Simulation summary

Task: estimate the RPBE-D3//r²SCAN+rVV10 result for 3-hexyne adsorbed on Si(100)-(2×1), with one OH and one H on each dimer, and every OH on the same side of the row (coverage 0.85 per nm², reacted: 2 of its C on 1 Si, inserted into a surface bond, and in the surface 1 Si-Si bond opened) (remark: not checked against measurements; other products may be lower).
Answer: reactive adsorption energy from the gas (negative if exothermic) -1.62 eV

Task: estimate the hybrid DFT (HSE06) result for H_O in a-InZnO (In:Zn = 2:1) (mean over 4 sites with 4 In around the site) (remark: a learned potential made the glass; not checked against measurements).
Answer: reaction energy per H of filling the vacancy from H2 gas (negative if favourable) (charge +2 when empty and +1 when filled, Fermi level at the conduction band minimum) 0.22 eV

Q: What does PBE0-D3(BJ) give for the gas-phase reaction GaCl2(hmds) → GaCl2 + hmds (hmds: bis(trimethylsilyl)amido)?
A: The Ga-N distance to the leaving ligand in the reactant is 1.810 Å, the total Wiberg-Mayer bond order to the leaving ligand is 0.90, the relaxed force constant of the bond that breaks is 352 N/m, the Bader charge on the leaving ligand in the reactant is -0.48 e and the electronic dissociation energy to unrelaxed fragments is 388 kJ/mol.

Q: What does a collision-limit estimate on ωB97M-V//PBE0-D3(BJ) with Lindemann falloff give for the gas-phase reaction Ru(PhEt)(chd) → Ru(PhEt) + chd (PhEt: ethylbenzene, chd: 1,3-cyclohexadiene) (remark: not checked against measurements; unsure, as CCSD(T) disagrees; the products need a change of spin)?
A: The log10 of an upper bound on the rate constant in s⁻¹ (300 °C, in 100 Pa of N2) is -9.6.

Q: What does ωB97M-V//ωB97X-D3(BJ) give for gaseous HfCl4(C2H4) (name: tetrachloro(ethylene)hafnium) (remark: DFT may falsely share the charge between the ion's pieces)?
A: The change in the cation's energy on relaxing from the neutral's geometry (the cation is in loosely held pieces) is -1.03 eV.

Task: estimate the r²SCAN+rVV10 + harmonic transition-state theory on rescaled r²SCAN geometries and vibrations result for migration of the I interstitial in Rh (Fm-3m, #225) (on the way I takes a site of Rh and pushes that atom out, under 1 bar of I2, as if the solution stayed dilute and no compound formed) (remark: not checked against measurements; the small cell strains the interstitial, raising its energy; the small cell strains the saddle, raising its energy; one saddle of the network is mostly a move of host atoms, with an assumed prefactor; the barrier differs much at the rougher settings that chose the path).
Answer: log10 of the permeability in atoms/(m s) (100 °C) -108.1, log10 of the permeability in atoms/(m s) (400 °C) -51.9 and log10 of the permeability in atoms/(m s) (800 °C) -25.8

Task: estimate the ωB97M-V//ωB97X-D3(BJ) result for the formation of the Ti(OH)3⁺/Cl⁻ ion pair in electron collisions with free TiCl(OH)3 molecules (remark: not checked against measurements).
Answer: thermochemical threshold energy at 0 K 7.94 eV

Q: What does r²SCAN ΔSCF on r²SCAN+rVV10 geometries give for a surface Ta atom (bonded to H and 5 N, and to Si of the adsorbate; 0.4 Å below the adsorbate-free surface's top heavy atom) beside reacted SiH3(NiPr2) (split into C6H16NSi (on N and Ta) and H (on Ta)) on distorted cubic TaN(100) without adsorbates (coverage 0.65 per nm²) (remark: its lab check passed, but had no case like this; the thin slab distorts; the surface is metastable, as it has a lower form; the slab is probably too thin, so it may be 0.4 eV off; other products may be lower)?
A: The core-level Ta 4f7/2 binding-energy shift (relative to the substrate's own line) is -0.32 eV, the initial-state part of the Ta 4f7/2 shift (relative to the substrate's own line) is -0.50 eV and the final-state (screening) part of the Ta 4f7/2 shift (relative to the substrate's own line) is 0.18 eV.